Simulation summary

formula  symmetry  theory  remark  formation energy per atom [eV per atom]  experiment
CdHg3S3Te  Pmm2  MACE-MPA-0 (machine-learned potential)  -  -0.08  -
Ti3Cu3Ga2B  Amm2  GGA-PBEsol  -  -0.20  -
CaFe4Hf  F-43m, #216  GGA-PBEsol  -  0.01  -
MgO3Si  C2/m, #12  LDA  doubtful: it includes the strain energy of another functional's geometry  -2.86  MgO3Si (enstatite (orthorhombic), Pbca): formation enthalpy -1545.6 kJ/mol (298.15 K)
In4Pt  Im-3m, #229  GGA-PBEsol  -  -0.09  -
AgF2H2Lu  R3m, #160  PBE+D3(BJ)  -  -1.58  -
NbWS3Se  P3m1  PBE+D3(BJ)  -  -0.95  -
YScN2  P4/mmm  GGA-PBE  -  -1.75  -
F4MnO2V  P3_1, #144  PBE+U  -  -2.61  -
AuCs2I6Y  P4/mmm, #123  MACE-MPA-0 (machine-learned potential)  -  -1.31  -
Sr2TiTaO6  P4/mmm  SevenNet-0 (machine-learned potential)  -  -3.08  -
Al2GaIn5N6Sb2  Pm, #6  GGA-PBEsol  -  -0.31  -
GaIn2Sb3  Imm2, #44  AM05  -  -0.10  -
BaSe3Zr  P6_3/mmc, #194  PW91  doubtful: it includes the strain energy of another functional's geometry  -1.75  -
ordered Ge0.25Si0.75C  Cm, #8  PET-OMAD-S (machine-learned potential)  -  0.59  -
InGa2N2As  Imm2  GGA-PBEsol  -  -0.13  -
Y2PdCdSn4  P4/mmm  GGA-PBE  doubtful: it includes the strain energy of another functional's geometry  -0.51  -
Co2Ti2Zr  I4/mmm, #139  GGA-PBEsol  -  0.02  -
Li2PdAl  F-43m  vdW-DF  -  -0.56  -
ordered Ta0.5Nb0.5Ni3  Pmm2, #25  GGA-PBE  -  -0.34  -
PSiSr  R3, #146  r²SCAN  doubtful: it includes the strain energy of another functional's geometry  -0.50  -
La2PbHfO6  P4/mmm  MACE-MPA-0 (machine-learned potential)  -  -2.55  -
Br2Cl4K2Os  Imm2, #44  GGA-PBE  doubtful: it includes the strain energy of another functional's geometry  -1.12  -
O3SnZn  Pnma, #62  GGA-PBE  -  -1.45  -